{"compound": "Sc4WRu5", "space_group": "P4/mmm", "method": "r²SCAN", "average imaginary part of the interband relative permittivity (800–2500 nm)": 29}
{"compound": "CuPt14Mo", "space_group": "No. 123", "method": "r²SCAN", "average imaginary part of the interband relative permittivity (800–2500 nm)": 94}
{"compound": "La2Sb", "space_group": "No. 139", "method": "r2SCAN+rVV10", "average imaginary part of the interband relative permittivity (800–2500 nm)": 22}
{"compound": "NiCoP6", "space_group": "No. 12", "method": "r²SCAN", "average imaginary part of the interband relative permittivity (800–2500 nm)": 9.8}
{"compound": "Ga3RhZr3Ge2", "space_group": "No. 189", "method": "r²SCAN", "average imaginary part of the interband relative permittivity (800–2500 nm)": 32}
{"compound": "Pt8YSb2", "space_group": "No. 12", "method": "r²SCAN", "average imaginary part of the interband relative permittivity (800–2500 nm)": 48}
{"compound": "Ir5VSc2B2", "space_group": "No. 127", "method": "r²SCAN", "average imaginary part of the interband relative permittivity (800–2500 nm)": 20}
{"compound": "ScTi2PtN", "space_group": "I4/mcm", "method": "r²SCAN", "average imaginary part of the interband relative permittivity (800–2500 nm)": 30}
{"compound": "Zn5Au6Mg", "space_group": "No. 71", "method": "r²SCAN", "average imaginary part of the interband relative permittivity (800–2500 nm)": 21}
{"compound": "Rh2RuTa3", "space_group": "No. 123", "method": "r²SCAN", "average imaginary part of the interband relative permittivity (800–2500 nm)": 31}
{"compound": "Ti8CO4", "space_group": "No. 115", "method": "r²SCAN", "average imaginary part of the interband relative permittivity (800–2500 nm)": 49}
{"compound": "AlNi4Ti3", "space_group": "No. 123", "method": "r²SCAN", "average imaginary part of the interband relative permittivity (800–2500 nm)": 26}
{"compound": "IrRh2Mg3Y3", "space_group": "No. 189", "method": "r²SCAN", "average imaginary part of the interband relative permittivity (800–2500 nm)": 41}
{"compound": "OsNi3Ce2", "space_group": "No. 166", "method": "r²SCAN", "average imaginary part of the interband relative permittivity (800–2500 nm)": 58}
{"compound": "RhCo2Nb", "space_group": "No. 123", "method": "r²SCAN", "average imaginary part of the interband relative permittivity (800–2500 nm)": 24}
{"compound": "Ga2YLa", "space_group": "No. 38", "method": "r²SCAN", "average imaginary part of the interband relative permittivity (800–2500 nm)": 26}
{"compound": "Pd2RhFe3", "space_group": "No. 65", "method": "r²SCAN", "average imaginary part of the interband relative permittivity (800–2500 nm)": 21}
{"compound": "ZnRh2B2", "space_group": "No. 139", "method": "r²SCAN", "average imaginary part of the interband relative permittivity (800–2500 nm)": 19}
{"compound": "FeRh4Zn2In", "space_group": "P4/mmm", "method": "r²SCAN", "average imaginary part of the interband relative permittivity (800–2500 nm)": 26}
{"compound": "Sn2AuSr", "space_group": "No. 63", "method": "r²SCAN", "average imaginary part of the interband relative permittivity (800–2500 nm)": 21}
{"compound": "RhRu2YB2", "space_group": "No. 65", "method": "r²SCAN", "average imaginary part of the interband relative permittivity (800–2500 nm)": 33}
{"compound": "Ti5Si2P2", "space_group": "No. 64", "method": "r²SCAN", "average imaginary part of the interband relative permittivity (800–2500 nm)": 40}
{"compound": "Fe6CoIr", "space_group": "P4/mmm", "method": "r²SCAN", "average imaginary part of the interband relative permittivity (800–2500 nm)": 39}
{"compound": "Al8CuIr2", "space_group": "No. 71", "method": "r²SCAN", "average imaginary part of the interband relative permittivity (800–2500 nm)": 35}